Calculated properties

Sn3Si [I-42d], (110) face, d_slab = 5.6 Å / DFT (PBEsol) / surface energy γ 0.41 J m⁻²
ScHO2 [Cmc21], freestanding sheet, 1-layer slab / vdW-DF-cx / energy of cleavage 1.01 J m⁻²
Nb2GeS [Imm2] / PET-OMat-S (machine-learned potential) / Hill-averaged shear modulus G_H 78.28 GPa / Young's modulus (Voigt–Reuss–Hill average) 202.2 GPa / polycrystalline Poisson's ratio ν (Hill average) 0.292 / longitudinal sound velocity v_l (polycrystalline) 6.103 km/s / transverse acoustic velocity v_T in polycrystalline form 3.309 km/s / Debye temperature (elastic) 428.6 K
TeSe5 [C2], (100) face, d_slab = 5.3 Å / DFT (PBEsol) / surface energy γ 0.27 J m⁻²
cubic SrTiO3 [Pm-3m], Nb-on-Ti substitution, sublattice concentration 1/8 / DFT (PBE) (remark: doubtful) / total magnetization of the cell 0.001 Bohr magnetons / largest atomic spin magnetic moment 0.000 Bohr magnetons
Sb3Se8 [R-3] / DFT (PBEsol) / D(E) averaged from about 0.4 eV below to about 0.4 eV above E_F 0.378 states/eV per atom
CsCl-type CoAl, (110) face, d_slab = 10.1 Å / EAM (force field) / surface energy γ 2.84 J m⁻²
3R-NbSe2 [R3m], freestanding sheet, 1-layer slab / PBE+D3(BJ) / ΔH_f -0.73 eV atom⁻¹
Cu3Sn [P63/mmc], Cd-on-Sn substitution, sublattice concentration 1/6 / r2SCAN meta-GGA / D(E) averaged from about 0.4 eV below to about 0.4 eV above E_F 0.275 states/eV per atom
Nb6AlGa [Pm-3], neutral antisite Al on the Ga sublattice, 32 atoms per supercell / r2SCAN meta-GGA / mean radial displacement of the defect's first coordination shell (positive outward) 0.002 Å / largest displacement magnitude among host-lattice atoms 0.003 Å
wurtzite ZnO, (10-10) face, d_slab = 8.5 Å / MACE-MPA-0 (machine-learned potential) / surface energy γ 0.88 J m⁻²
Mg5ZnO6, slab model of the (100) surface, around 13 angstroms thick, outermost magnesium swapped out for tin / LAK / electron affinity χ 3.05 eV
tetragonal LaNbO4, (001) face, d_slab = 5.7 Å / HSE06@PBE / electron affinity χ 1.69 eV
RhPt [R-3m], (10-10) face, d_slab = 3.9 Å / SevenNet-l3i5 (machine-learned potential) / surface energy γ 1.69 J m⁻²
Mg2Cd2Se3Te [P3m1], neutral vacant Se site (next to 4 Mg), 32 atoms per supercell / DFT-LDA / computed widest band gap in the vicinity of the Fermi level 0.577 eV / computed HOMO-LUMO gap 0.577 eV
orthorhombic ZnSiN2 [Pna21], (100) face, d_slab = 13.1 Å / DFT (PBE) (remark: doubtful: it includes the strain energy of another functional's geometry) / surface energy γ 1.91 J m⁻²
Ti2VC2N [I4mm], (110) face, d_slab = 8.4 Å / DFT (PBEsol) / surface energy γ 1.53 J m⁻²
antifluorite K2PtCl6, (110) face, d_slab = 6.9 Å / BLYP / electron affinity χ 4.45 eV
HgMgS2 [P3m1] / HSE06@PBE / computed bandgap 1.75 eV
vulcanite (CuTe) [Pmmn] / PW91 / D(E) averaged from about 0.2 eV below to about 0.2 eV above E_F 0.366 states/eV per atom / Fermi velocity averaged over the Fermi surface 6.773 10⁵ m/s
BaSi [Cmcm] / PBE+D3(BJ) (remark: doubtful) / Fermi velocity averaged over the Fermi surface 2.898 10⁵ m/s
Sn2Si3CGe4 [Cm], (010) face, d_slab = 3.9 Å / PW91 / IP 4.85 eV
LaBiI6, sheet / DFT (PBE) / IP 6.74 eV
2H-PbI2 [P-3m1], freestanding sheet, 3L / r²SCAN+D3(BJ) / computed bandgap 2.78 eV; vs experiment: bulk PbI2 (hexagonal, P-3m1): band gap 2.3 eV (300 K, direct)
InSbY3Al3N8 [Pm] / DFT (PBE) (remark: doubtful) / harmonic mean of the directional hole effective masses 1.546 mₑ
TaVO5 [Pmn21], (100) surface, 9.4 Å film / revPBE / computed bandgap 1.55 eV
Ta2CuAl [Pmmm], (110) face, d_slab = 7.0 Å / DFT (PBE) / D(E) averaged from about 0.2 eV below to about 0.2 eV above E_F 0.944 states/eV per atom
AgAlCl4 [C2/m], freestanding sheet, 3L / HSE06@PBE / computed bandgap 4.56 eV
ScInN2, slab model of the (11-20) surface, ≈7-Å-thick layer / RPBE / electron affinity χ 3.07 eV
CdHgZn2SeS3 [Pm] / Stillinger-Weber (force field) / B_0 72 GPa
MnZnS2 [Cm], neutral vacant Zn site, 32 atoms per supercell / r2SCAN meta-GGA (remark: doubtful) / total magnetization of the cell 0.242 Bohr magnetons / largest atomic spin magnetic moment 4.096 Bohr magnetons
TaNb5O15 [P1] / LAK (remark: doubtful: it includes the strain energy of another functional's geometry) / ΔH_f -2.99 eV atom⁻¹